Q: What does rev-vdW-DF2//r2SCAN+rVV10 give for the reaction InMe3 → InMe2* + Me* (dissociative adsorption) on bare W(110) surface (1.13 nm² cell) (remark: not checked against measurements; other bonds change too)?
A: The E(product) − E(separated reactants) is -3.65 eV.

Task: estimate the PBEsol on rescaled r2SCAN geometries result for one S atom captured by the Rh monovacancy in RhAl (rhodium aluminide) (Pm-3m) (S next to 8 Al and 5 Rh, including the vacancy's formation, S taken from S2 gas, removed Rh referred to the pure element) (remark: not checked against measurements).
Answer: solution energy without ZPE correction 2.70 eV and ΔE<sub>sol</sub> (with r2SCAN ZPE correction) 2.71 eV

Task: estimate the PBEsol ΔSCF on r2SCAN geometries result for a pair made of aluminum incorporated on the boron sublattice and carbon incorporated on the boron sublattice in hexagonal boron nitride (at the measured lattice, charge -1, atom: Al with 3 N at 1.81 to 1.87 Å and 1 B at 2.18 Å, part of the defect) (remark: such values missed their lab check, which had only other elements).
Answer: Al 2p BE shift referenced to the aluminum-on-boron defect with charge 0 -1.92 eV

Q: What does r2SCAN give for a pair made of silicon incorporated on the gallium sublattice and zinc incorporated on the gallium sublattice in beta-gallium(III) oxide (C2/m) (charge 0, at a 4-fold site of Ga, C1 symmetry, local vibrational mode: the 4th highest of 4, mostly of atoms other than the defect's Si) (remark: may lie within the host's longitudinal optical band)?
A: The normalized kinetic energy distribution (KED) weight in the mode for a neighboring O atom 1.67 Å away from the defect's Si is 0.43, the normalized kinetic energy distribution (KED) weight in the mode for a neighboring O atom 1.65 Å away from the defect's Si is 0.20, the normalized kinetic energy distribution (KED) weight in the mode for a neighboring O atom 1.66 Å away from the defect's Si is 0.09, the KE(defect Si)/KE(mode) is 0.07 and the normalized kinetic energy distribution (KED) weight in the mode for a neighboring O atom 1.62 Å away from the defect's Si is 0.07.

Q: What does PW6B95-D3(BJ)//ωB97X-D3(BJ) give for the homogeneous gas-phase protolytic reaction between Pt(CH<sub>3</sub>O)F<sub>5</sub> and CH<sub>3</sub>OH producing Pt(CH<sub>3</sub>O)<sub>2</sub>F<sub>4</sub> and HF (remark: the same calculation in ωB97M-V missed its lab check on transition metals' reaction enthalpies; a species has a lower, rearranged form; strong spin-orbit coupling is left out)?
A: The enthalpy change from reactants to products at 298 K is -119.2 kJ/mol.

Q: What does r2SCAN give for an O atom (bonded to 1 In and 2 Ga; 3.69 Å from the defect) at interstitial H (charge -1; as H on metal; nearest metals Ga at 1.8 Å, In at 1.9 Å, Ga at 2.2 Å, Ga at 3.2 Å and Ga at 3.3 Å) in amorphous In-Ga-Zn oxide (In:Ga:Zn = 1:4:1) (remark: not checked against measurements; a learned potential made the glass; usually not the lowest form at this charge; includes a lasting rearrangement of the glass; without the cell's charged background, about 0.2 eV higher per unit of positive charge; with the core hole its sign may differ)?
A: The O 1s XPS binding energy shift (initial-state approximation) referenced to the mean of all O sites in the defect-free film is -0.17 eV and the initial-state ΔBE(O 1s) vs. the same atom without the defect is -0.11 eV.

Q: What does rev-vdW-DF2//r2SCAN+rVV10 give for the reaction Cu* + H(Me2amd)(g) → Cu vacancy holding 1 H + Cu(Me2amd)(g) (Me2amd = N,N'-dimethylacetamidinate) at a top Cu atom (originally bonded to 1 O) on bare Cu2O(111) (1.24 nm² cell) (remark: r2SCAN+rVV10 missed its lab check on which materials etch; its electronic state is in doubt)?
A: The overall reaction energy per atom removed is 2.25 eV.

Q: What does RPBE//rev-vdW-DF2 give for SiClF<sub>3</sub>* → SiF<sub>3</sub>* + Cl* on the Ni/Si-terminated NiSi(010) surface (lattice parameters b < a < c)?
A: The TS energy vs. gas-phase reactant is 0.87 eV.

Task: estimate the r2SCAN result for a Zn atom (bonded to 3 O; to 4 O without the defect; 1.55 Å from the defect) at an O vacancy (charge 0; the missing O was bonded to 2 Ga and 2 Zn; nearest metals Zn at 1.5 Å, Ga at 1.5 Å, Zn at 2.3 Å, Ga at 2.3 Å and Ga at 3.5 Å) in amorphous indium gallium zinc oxide with an atomic ratio of In:Ga:Zn = 1:3:2 (remark: such values missed their lab check; a learned potential made the glass; the sign means little, as η is near 1).
Answer: ⁶⁷Zn NMR quadrupolar coupling parameter C_Q 19.1 MHz and quadrupolar asymmetry 0.91

Task: estimate the r2SCAN result for an O atom (bonded to 3 In; 3.18 Å from the defect) at interstitial H (charge +1; as a hydroxyl; nearest metals Zn at 2.5 Å, In at 2.7 Å, In at 2.8 Å, In at 2.8 Å and In at 3.4 Å) in amorphous In-Ga-Zn oxide (In:Ga:Zn = 10:1:1) (remark: such values missed their lab check; a learned potential made the glass).
Answer: NQCC C_Q for ¹⁷O 4.60 MHz and quadrupolar asymmetry 0.88

Task: estimate the CCSD(T)//ωB97X-D3(BJ) result for the reaction GeCl<sub>3</sub>(NSi<sub>2</sub>H<sub>6</sub>)(g) → GeCl<sub>2</sub>(NSi<sub>2</sub>H<sub>6</sub>)(g) + Cl(g) (remark: not checked against measurements).
Answer: bond dissociation energy at 0 K 3.94 eV

Task: estimate the LAK on r2SCAN geometries result for an O atom (bonded to 2 Ga and 1 Zn at 1.84 to 2.07 Å) in gallium zinc oxide (amorphous, 2 Ga per 1 Zn) (defect-free, quenched sample 8) (remark: such values missed their lab check; a learned potential made the glass; the sign means little, as η is near 1).
Answer: NQCC C_Q for ¹⁷O -4.64 MHz

Q: What does HSE06 give for a pair made of sulfur incorporated on the carbon sublattice and the oxygen interstitial in 4H-silicon carbide (4H polytype, charge +1, spin 1/2, on the quasi-cubic site of C, about C1 symmetry, nucleus: Si with 1 O at 1.78 Å and 4 C at 1.90 to 1.95 Å, 1.9 Å from the atom with the most spin) (remark: this charge is never the stable one; the isotropic part lacks core polarization)?
A: The isotropic ²⁹Si hyperfine parameter A<sub>iso</sub> is 18.7 MHz and the axial component b of the ²⁹Si hyperfine tensor (A∥ = a + 2b) is -0.56 MHz.

Q: What does PBEsol ΔSCF on r2SCAN+rVV10 geometries give for a surface Ge atom (bonded to 3 Si, and to Ta of the adsorbate; 0.4 Å below the adsorbate-free surface's top heavy atom) beside intact adsorbed TaCl5 on clean p(2×2)-reconstructed Si<sub>0.5</sub>Ge<sub>0.5</sub>(100) surface with asymmetric dimers (coverage 0.82 per nm²) (remark: its lab check passed, but had no case like this; one random arrangement of the alloy; partly dissociated, with a bond stretched by over 18%; a 3p hole stands in for the 3d one)?
A: The Ge 3d5/2 core ionization energy (relative to the vacuum level of the surface with no adsorbate, calibrated using one experimental peak) is 33.71 eV and the ΔE<sub>B</sub>(Ge 3d5/2) relative to the substrate line is -0.22 eV.

Q: What does HSE06 on r2SCAN geometries give for substitutional O on the C site at the 30° Shockley partial dislocation in C (carbon) (Fd-3m) (Burgers vector 1/6⟨112⟩, line along ⟨110⟩, glide plane (111), core structure: glide set, with its core atoms paired along the line, one defect per 10.1 Å of line) (remark: the same calculation in r2SCAN missed its lab check in Si)?
A: The dislocation binding energy of the defect with charge 0, positive if attractive is 3.34 eV, the dislocation binding energy of the defect with charge +1, positive if attractive is 3.05 eV and the dislocation binding energy of the defect with charge -1, positive if attractive is 3.91 eV.

Task: estimate the LDA result for orthorhombic antipolar HfO<sub>2</sub> (space group No. 61, Pbca) containing scandium on 6.25% of its cation sites and charge-balancing oxygen vacancies on 1.56% of its O sites (clamped to the polar phase's (001) plane at 0% biaxial strain, in its own lowest orientation, one quasi-random Hf30Sc2O63 cell) (remark: not checked against measurements).
Answer: shortest cell edge in the pseudocubic setting 4.977 Å, intermediate pseudocubic lattice parameter 5.001 Å and long-axis lattice parameter of the pseudocubic cell 5.174 Å

Task: estimate the r2SCAN+rVV10 result for the etch step (*Ge)2(*GeH)Ge(OH) + HF(g) → (*Ge)(*GeH)GeF(OH) + *GeH (HF breaking the Ge-Ge back bond) on Ge(100)-(2×1), with one OH and one H on each dimer, and every OH on the same side of the row (at the Ge that starts bonded to O at 1.80, Ge at 2.44, Ge at 2.45 and Ge at 2.52 Å, whose 2.44 Å bond breaks, 1.28 nm² cell) (remark: its k-points omit Γ, so the gap may be too wide).
Answer: vacuum-referenced highest occupied eigenvalue of the slab prior to the step -5.08 eV and LUMO level of the slab before the etch step (E<sub>vac</sub> = 0) -3.68 eV

Task: estimate the HSE06 result for nickel incorporated on the aluminum sublattice in wurtzite aluminum nitride (P6<sub>3</sub>mc) (charge +1, spin 1, about C3v symmetry, nucleus: N with 1 Ni at 1.89 Å and 3 Al at 1.90 to 1.94 Å, 1.89 Å from the atom with the most spin, mean of 3 alike) (remark: may be spin-contaminated).
Answer: atomic p spin population ρ<sub>p</sub> (PAW sphere) 0.130 electrons

Task: estimate the r2SCAN with HSE06 band edges result for lead incorporated on the gallium sublattice in luzonite-type Ga<sub>0.75</sub>Al<sub>0.25</sub>As (an ordered alloy) (remark: this method missed its lab check on levels).
Answer: zero-phonon line energy E<sub>ZPL</sub> for capture of a hole by the defect with charge 0 1.23 eV, reorganization energy for hole capture by the q = 0 defect 0.14 eV, mean phonon energy ħω for hole capture at q = 0 26 meV, lower bound on the Huang–Rhys factor S for hole capture in charge state 0 5.3, classical activation energy for non-radiative capture of a hole by the defect with charge 0 2.13 eV and emission FWHM at 300 K for hole capture in charge state 0 0.21 eV

Q: What does r2SCAN give for one impact of a neutral 25 eV Ar atom on silicon (100) (clean p(2×2) buckled-dimer starting surface, added fluorine coverage 8.5 nm⁻²) (incident along the normal, on a line that passes 0.78 Å from F 1.4 Å above the top and 0.24 Å from Si 0.1 Å below the top, slab at 0 K) (remark: not checked against measurements; one trajectory, not a mean)?
A: The net energy change of the relaxed slab plus any departed species at rest, relative to the pristine slab and the free projectile is 6.56 eV.

Task: estimate the HSE06 result for a pair made of zinc incorporated on the aluminum sublattice and the hydrogen interstitial in alpha-aluminum oxide (charge +2, spin 1, about C1 symmetry, nucleus: O with 3 Al at 1.88 to 2.00 Å, 2.72 Å from the atom with the most spin).
Answer: atomic p spin population ρ<sub>p</sub> (PAW sphere) 0.626 electrons

Q: What does r2SCAN on HSE06 geometries give for iron incorporated on the hafnium sublattice in hafnon (hafnium orthosilicate) (charge -1, spin 5/2, about D2d symmetry, nucleus: Fe with 8 O at 2.07 to 2.32 Å, part of the defect and with the most spin) (remark: transition-metal guests' couplings missed their lab check; the orbital term is left out, and may be large)?
A: The isotropic ⁵⁷Fe hyperfine coupling constant A<sub>iso</sub> is -17.9 MHz and the iron-57 axial hyperfine constant (A∥ − A<sub>iso</sub>)/2 is -0.20 MHz.

Task: estimate the PBEsol ΔSCF on r2SCAN geometries result for a pair made of lanthanum incorporated on the zirconium sublattice and nitrogen incorporated on the oxygen sublattice in ordered Hf<sub>0.5</sub>Zr<sub>0.5</sub>O<sub>2</sub> (Pc) (polar orthorhombic phase, Hf and Zr in alternate (001) planes, charge +2, on the O site with 2 Hf at 2.04 to 2.13 Å and 1 Zr at 2.17 Å, atom: O with 1 N at 1.48 Å, 2 Hf at 2.11 to 2.78 Å and 1 Zr at 2.35 Å, 1.5 Å from the defect) (remark: such values missed their lab check).
Answer: O 1s binding energy shift with respect to the corresponding site in the pristine bulk 2.57 eV and O 1s core-level shift with respect to the site-averaged pristine bulk value 2.34 eV

Q: What does PW6B95-D3(BJ)//ωB97X-D3(BJ) give for the reactant complex of the gas-phase reaction MoO2(acac)2 + SiH(NH2)3 → MoH(O)(OSi(NH2)3)(acac)2 (singlet; second reactant: a molecular model of a hydride on nitride; surface modeled: silicon nitride; acac: acetylacetonate) (remark: not checked against measurements)?
A: The ΔH(298 K) relative to separated reactants is -29.9 kJ/mol.

Q: What does PBEsol ΔSCF on r2SCAN+rVV10 geometries give for a C atom (in C3H8N; bonded to 2 H, N and C) of the adsorbed product of the step Zr(NEtMe)4 → Zr(NEtMe)3* + NEtMe* on clean TiN(100) (coverage 0.86 per nm²) (remark: not checked against measurements; the product may have lower forms; the hole is probably overscreened in this small cell)?
A: The core-level C 1s binding-energy shift (relative to C bonded to 2 H, N and C in gaseous Zr(NEtMe)4, after adding the adsorbate-free surface's work function) is -1.63 eV.

Task: estimate the r2SCAN result for Ta at the Σ13 (510)[001] symmetric tilt grain boundary in fcc Cu (one solute atom per 0.98 nm²) (remark: only its sign was checked against measurements).
Answer: solute-induced change in the work of separation per solute atom in the Rice-Wang model, solute staying where cleavage leaves it (negative = embrittling) 1.74 eV and change in work of separation per unit area (solute left in its as-cleaved position) 0.29 J/m²

Q: What does LAK on r2SCAN geometries give for an In atom (bonded to 6 O; 3.03 Å from the defect) at an O vacancy with one H 3.4 Å away (charge -1; as H on metal; the missing O was bonded to 3 In and 1 Zn; the metals nearest to the vacant site are Zn at 1.6 Å, In at 1.9 Å, In at 1.9 Å, In at 2.8 Å and In at 3.4 Å) in indium zinc oxide (amorphous, 1 In per 1 Zn) (remark: such values missed their lab check, which had only other elements; a learned potential made the glass; it may ionize in a larger cell; metals trap two of the electrons, and in HSE06 such forms are almost never as stable as charge +1)?
A: The QCC C_Q for In-115 is 223 MHz.

Q: What does r2SCAN molecular dynamics give for the recoil ejection of Ga(OH) from the surface of GaN(0001) surface with OH on 75 % of the outermost Ga atoms and H<sub>2</sub>O on the remaining 25 % (kick along the outward normal to the group Ga(OH) as a whole, which has 3 Ga-N bonds to the surface and whose Ga lies 2.34 Å below the highest atom, 1.05 nm² cell at 0 K, one trajectory after a recoil of 11.01 eV)?
A: The sum of the sphere-projected local magnetic moments on the Ga(OH) at 11.8 fs is 0.00 μ_B, the sum of the sphere-projected local magnetic moments on the Ga(OH) at 22.3 fs is 0.00 μ_B, the sum of the sphere-projected local magnetic moments on the Ga(OH) at 37.3 fs is 0.00 μ_B, the sum of the sphere-projected local magnetic moments on the Ga(OH) at 56.8 fs is 0.20 μ_B, the sum of the sphere-projected local magnetic moments on the Ga(OH) at 82.3 fs is 0.25 μ_B and the sum of the sphere-projected local magnetic moments on the Ga(OH) at 112.3 fs is 0.27 μ_B.

Q: What does r2SCAN+rVV10 give for a gain peak (mostly the rock of CH3 bonded to N; the highest in wavenumber of 3 such) in the infrared difference spectrum (after less before, reacting groups only, field normal to the surface, 20 cm-1 line width) of the step Hf(NMe2)4 → Hf(NMe2)3* + NMe2* on pristine Al(111) (1.1 nm² cell) (remark: such values missed their lab check in r2SCAN+rVV10; the product may have lower forms)?
A: The ω<sub>harm</sub> is 1268 cm-1.

Q: What does r2SCAN+rVV10 on r2SCAN geometries give for interstitial Ni in amorphous MgSiO<sub>3</sub> (charge +3, Fermi level at mid-gap, mean over cells' lowest sites) (remark: not checked against measurements; a learned potential made the glass; charge or spin leaves the guest in some cells; the glass settled further in some cells)?
A: The dissolution energy relative to bulk Ni is 4.73 eV and the solution energy referenced to the isolated Ni atom is -0.12 eV.

Task: estimate the optB88-vdW//rev-vdW-DF2 result for the reaction Ir(C2H4)2(acac)* → Ir(CH3C(O)CC(CH3)O)(C2H4)2* + H* on Ir(111) precovered with 7.4 O per nm² (1.61 nm² cell, acac: acetylacetonate) (remark: the same calculation in rev-vdW-DF2 missed its lab check on clean surfaces' barriers; it binds differently on the clean surface).
Answer: ΔΔE_TS (covered − clean, each vs. gas phase) 1.50 eV

Task: estimate the BEEF-vdW on rev-vdW-DF2 geometries result for an ordered monolayer of the amine C10H6F17N (R-NH2 → RNH2*, R = 1H,1H,2H,2H-perfluorodecyl) on bare wurtzite ZnO(10-10) (remark: this kind of calculation missed its lab check).
Answer: grafting density σ with minimum energy per molecule (σ = 1.99, 2.39 or 2.98) 2.98 molecules/nm²